Computed values

compound	system	theory	remark	mean Lu ECoN	mean Lu–ligand bond length [Å]	avg. Lu partial charge (Bader) [e]	distance between the two closest Lu atoms [Å]	separation of the closest Lu–V_O pair [Å]	average bond vector change in regions remote from the dopants [Å]
a free-standing (110) film of 6 cation layers cut from rutile (P42/mnm) TiO2	2×1 cell, bare, doped with 2 Lu for Ti and 1 O vacancy per 38 Å² cell, dopants in the middle layers	r2SCAN+rVV10	not checked against measurements	5.75	2.200	2.13	3.36	1.16	0.03